Simulation summary

Calculations on SiF2CH3 adsorbed on the (131) surface of C54-phase TiSi2 with mixed Si/Ti termination (lattice parameters a < b < c) with rev-vdW-DF2 yield a shortest Si-Si bond length at the adsorbate/surface interface of 2.49 angstrom, a shortest Si–Ti bond length between adsorbate and surface of 2.84 angstrom, a shortest F–Ti bond length between adsorbate and surface of 2.08 angstrom, a r(C–H) within the adsorbate of 1.10 angstrom, a r(C–Si) within the adsorbate of 1.88 angstrom and a max. Si-F bond length (adsorbate) of 1.82 angstrom.